Relaxed structures from a DFT study of the reaction O-AlEt2* + OH → O-AlEt(CH2CH2)* + H2O (hydrogen abstraction by a radical; following O-H* + AlEt3 → O-AlEt2* + C2H6; the grafted Al is bonded to one O and one OH of the surface) on α-cristobalite SiO2(101) with 4.9 single silanols per nm²

They can include metastable forms, forms that only their symmetry keeps from distorting, and reference structures, such as a clean host or a free molecule. Many lattices were held, and may come from another functional. Learned potentials proposed many of the starting structures, and made any amorphous part.

A slab (1 Al, 4 C, 26 H, 65 O and 32 Si atoms, net moment 1 μB), relaxed in r2SCAN+rVV10 with the first 40 atoms held:
128
Lattice="12.8567 0 0 -2.0524 12.6918 0 0 0 25" pbc="T T F"
H 7.08 2.814 6
H 3.353 5.987 6
H -0.375 9.16 6
H 8.755 12.333 6
H 1.73 0.184 6.474
H 10.859 3.357 6.474
H 7.132 6.53 6.474
H 3.405 9.703 6.474
O 5.86 1.102 7.332
O 2.133 4.275 7.332
O 11.262 7.448 7.332
O 7.535 10.621 7.332
Si 6.589 2.542 7.355
Si 2.862 5.715 7.355
Si -0.866 8.888 7.355
Si 8.264 12.061 7.355
Si 2.254 0.294 7.843
O 9.266 0.518 7.774
Si 11.383 3.467 7.843
O 5.539 3.691 7.774
Si 7.656 6.64 7.843
O 1.812 6.864 7.774
Si 3.929 9.813 7.843
O 10.942 10.037 7.774
O 0 2.816 7.898
O 9.129 5.989 7.898
O 5.402 9.162 7.898
O 1.675 12.335 7.898
Si 5.232 0.017 8.345
O 2.383 1.84 8.29
Si 1.505 3.19 8.345
O 11.512 5.013 8.29
Si 10.634 6.363 8.345
O 7.785 8.186 8.29
Si 6.907 9.536 8.345
O 4.058 11.358 8.29
O 7.806 2.577 8.414
O 4.078 5.75 8.414
O 0.351 8.923 8.414
O 9.48 12.096 8.414
Si 9.107 1.719 8.856
O 10.407 2.676 8.869
Si 5.379 4.895 8.854
O 6.682 5.85 8.866
Si 1.651 8.063 8.85
O 2.953 9.021 8.864
Si 10.784 11.237 8.858
O -0.777 12.2 8.863
O 5.191 0.667 9.832
O 1.502 3.862 9.804
O 10.641 7.006 9.825
O 6.965 10.199 9.81
O 1.468 7.444 10.33
O 8.917 1.147 10.363
O 5.198 4.349 10.367
O 10.623 10.656 10.359
O 0.041 2.22 11.242
Si 0.816 3.644 11.24
O 5.437 8.553 11.166
Si 6.25 9.951 11.22
Si 4.513 0.474 11.291
O 9.177 5.37 11.269
Si 9.963 6.79 11.267
O 1.647 11.773 11.3
O 5.224 11.168 11.508
O -0.215 4.851 11.556
O 8.946 8.007 11.582
O 3.561 1.719 11.681
Si 9.383 1.365 11.902
Si 5.652 4.603 11.902
Si 1.918 7.722 11.861
Si 11.075 10.895 11.904
O 2.036 9.298 12.135
O 10.857 0.787 12.18
O 7.107 3.975 12.196
O 3.398 7.131 12.155
O -0.332 10.287 12.237
O -1.684 12.473 12.229
O 9.454 2.93 12.282
O 1.987 3.719 12.341
O 5.795 6.176 12.258
Si 4.94 7.541 12.34
O 5.735 0.463 12.375
Si 12.415 1.164 12.385
Si 8.663 4.331 12.41
O 11.116 6.83 12.403
O 7.372 9.977 12.384
Si 1.234 10.675 12.446
Si 4.991 12.277 12.649
Si -0.414 5.959 12.726
Si 8.714 9.13 12.731
O 8.328 0.538 12.838
Si 3.299 2.88 12.793
O 0.863 6.946 12.815
O 9.972 10.136 12.826
O 4.576 3.88 12.865
O -0.18 1.835 13.844
O 5.208 8.308 13.766
O 8.922 4.999 13.874
O 1.652 11.226 13.872
O 4.622 11.391 14.035
O -0.764 5.224 14.139
H 6.111 8.22 14.112
O 8.343 8.408 14.145
H 5.002 10.49 14.062
H 0.733 1.803 14.172
O 2.943 2.259 14.234
H 9.841 4.974 14.182
H -0.315 4.395 14.34
H 8.78 7.575 14.353
H 2.751 8.139 14.791
H 5.058 1.099 14.891
H 3.4 2.645 15.027
Al 2.917 11.351 15.071
H 1.297 8.749 15.566
C 2.356 8.525 15.734
C 4.986 0.5 15.807
H 4.722 4.16 16.062
H 3.967 0.62 16.197
C 3.134 9.764 16.198
O 4.231 3.368 16.302
H 4.195 9.507 16.333
H 7.022 1.096 16.457
H 2.401 7.703 16.458
H 4.906 2.713 16.573
C 6.014 0.858 16.783
H 2.798 10.05 17.206
H 5.892 0.61 17.833

A slab (1 Al, 4 C, 24 H, 64 O and 32 Si atoms, net moment 1 μB), relaxed in r2SCAN+rVV10 with the first 40 atoms held:
125
Lattice="12.8567 0 0 -2.0524 12.6918 0 0 0 25" pbc="T T F"
H 7.08 2.814 6
H 3.353 5.987 6
H -0.375 9.16 6
H 8.755 12.333 6
H 1.73 0.184 6.474
H 10.859 3.357 6.474
H 7.132 6.53 6.474
H 3.405 9.703 6.474
O 5.86 1.102 7.332
O 2.133 4.275 7.332
O 11.262 7.448 7.332
O 7.535 10.621 7.332
Si 6.589 2.542 7.355
Si 2.862 5.715 7.355
Si -0.866 8.888 7.355
Si 8.264 12.061 7.355
Si 2.254 0.294 7.843
O 9.266 0.518 7.774
Si 11.383 3.467 7.843
O 5.539 3.691 7.774
Si 7.656 6.64 7.843
O 1.812 6.864 7.774
Si 3.929 9.813 7.843
O 10.942 10.037 7.774
O 0 2.816 7.898
O 9.129 5.989 7.898
O 5.402 9.162 7.898
O 1.675 12.335 7.898
Si 5.232 0.017 8.345
O 2.383 1.84 8.29
Si 1.505 3.19 8.345
O 11.512 5.013 8.29
Si 10.634 6.363 8.345
O 7.785 8.186 8.29
Si 6.907 9.536 8.345
O 4.058 11.358 8.29
O 7.806 2.577 8.414
O 4.078 5.75 8.414
O 0.351 8.923 8.414
O 9.48 12.096 8.414
Si 9.105 1.718 8.857
O 10.408 2.673 8.868
Si 5.379 4.895 8.856
O 6.682 5.849 8.866
Si 1.651 8.064 8.852
O 2.954 9.02 8.865
Si 10.782 11.237 8.857
O -0.777 12.198 8.863
O 5.221 0.667 9.825
O 1.507 3.837 9.82
O 10.641 7.002 9.826
O 6.959 10.189 9.814
O 1.461 7.468 10.34
O 8.904 1.145 10.361
O 5.19 4.351 10.368
O 10.61 10.654 10.355
O 0.018 2.203 11.245
O 5.45 8.522 11.176
Si 6.251 9.928 11.227
O 1.659 11.743 11.243
Si 4.52 0.447 11.262
Si 0.811 3.617 11.253
O 9.182 5.347 11.255
Si 9.959 6.772 11.265
O 5.215 11.139 11.515
O 3.559 1.691 11.622
O -0.199 4.838 11.57
O 8.936 7.983 11.584
Si 9.364 1.351 11.903
Si 5.641 4.578 11.909
Si 1.91 7.732 11.876
Si 11.062 10.883 11.899
O 10.835 0.76 12.172
O 7.104 3.963 12.184
O 3.387 7.132 12.154
O 2.034 9.303 12.185
O -0.335 10.283 12.209
O -1.699 12.459 12.237
O 9.445 2.912 12.293
O 5.763 6.146 12.294
O 5.718 0.442 12.371
Si 12.388 1.145 12.385
O 1.968 3.655 12.381
Si 8.659 4.319 12.405
O 11.112 6.813 12.399
Si 4.931 7.525 12.355
O 7.376 9.963 12.386
Si 1.222 10.69 12.424
Si 4.975 12.253 12.649
Si -0.415 5.951 12.734
Si 8.712 9.106 12.735
O 8.307 0.521 12.835
Si 3.297 2.818 12.762
O 0.855 6.947 12.821
O 9.974 10.11 12.823
O 4.573 3.81 12.85
O -0.219 1.816 13.847
O 5.187 8.31 13.773
O 1.608 11.328 13.827
O 8.916 5.005 13.859
O 4.578 11.378 14.029
O -0.765 5.22 14.147
H 6.078 8.209 14.143
O 8.345 8.388 14.15
H 4.934 10.468 14.07
H 0.69 1.768 14.181
O 2.903 2.156 14.19
H 9.829 4.967 14.184
H 8.753 7.536 14.345
H -0.322 4.388 14.35
H 3.546 1.615 14.667
H 2.699 8.209 14.784
Al 2.863 11.436 15.047
H 5.391 1.304 15.091
H 1.194 8.82 15.455
C 2.241 8.603 15.694
C 5.146 0.553 15.859
C 2.98 9.852 16.194
H 4.23 0.859 16.384
H 2.245 7.79 16.428
H 4.029 9.602 16.409
H 7.293 0.467 16.456
C 6.268 0.38 16.795
H 2.573 10.148 17.173
H 4.051 12.669 17.787
